CH3CH* + O* → CH2CH* + OH* on Ru(10-15)
functional: r2SCAN+rVV10//rev-vdW-DF2
remark: not checked against measurements
reaction energy for separately adsorbed reactants and products: -0.07 eV